Simulation summary

At the PBEsol on HSE06 geometries level, Si-site Ta in zinc blende SiGe (an ordered alloy, charge 0, spin 1/2, about D2d symmetry, nucleus: Ge with 4 Si at 2.39 to 2.40 Å, 6.07 Å from the atom with the most spin, mean of 8 alike) (remark: the isotropic part lacks core polarization) shows an isotropic ⁷³Ge hyperfine coupling a of -0.19 MHz and an axial ⁷³Ge hyperfine coupling b (A∥ = a + 2b) of -0.12 MHz.